First-principles data

* hydroxylated α-Al2O3(0001), with 15.3 bridging OH per nm², surface O atom (bonded to H and Al, and to Al of the adsorbate; donating 2 H bonds to O; 0.2 Å above the adsorbate-free surface's top heavy atom) beside the adsorbed product of the step O-H* + O-AlMe2* → (O)2AlMe* + CH4 (earlier: AlMe3 monomer binds at O-H and loses Me as CH4), coverage 0.73 per nm²: r²SCAN ΔSCF on r²SCAN+rVV10 geometries (remark: its lab check passed, but had no case like this; the product may have lower forms) core-level O 1s binding energy (from the vacuum level of the adsorbate-free surface, calibrated to one measured line) 536.29 eV, core-level O 1s binding-energy shift (relative to the substrate's own line) 2.05 eV, initial-state part of the O 1s shift (relative to the substrate's own line) 1.42 eV, final-state (screening) part of the O 1s shift (relative to the substrate's own line) 0.63 eV
* P21/c ZrO2 with 3.12% of the cations replaced by Sn, fully relaxed, single Zr31SnO64 SQS: HSE06 on r²SCAN+rVV10 geometries (remark: not checked against measurements) highest filled level relative to the polar Pca21 phase's (aligned at the anions) 0.01 eV, lowest empty level relative to the polar Pca21 phase's (aligned at the anions) -0.21 eV